Calculated properties

crystal; case; method; remark; core-level Ti 2p3/2 binding energy (from the Fermi level, calibrated to one measured line) [eV]
TiN(111), with a full layer of F in the places of the next N; "surface Ti atom (bonded to 3 N and 3 F; 1.3 Å below the surface's top heavy atom; one of 12 alike)"; RPBE ΔSCF on r²SCAN+rVV10 geometries; "its lab check passed, but had no case like this; an idealized termination; its calibration, in a metal, may not carry over"; 454.57
clean C54 TiSi2(001) surface; "surface Ti atom (bonded to 8 Si, and to Cl of the adsorbate; level with the adsorbate-free surface's top heavy atom; one of 2 alike) beside reacted TiCl4 (split into Cl3Ti (on Si and Ti) and Cl (on Ti)), coverage 0.64 × 10¹⁴ cm⁻²"; PBEsol ΔSCF on r²SCAN+rVV10 geometries; "its lab check passed, but had no case like this; the thin slab distorts; the surface is metastable, as it has a lower form; its calibration, in a metal, may not carry over; other products may be lower"; 454.02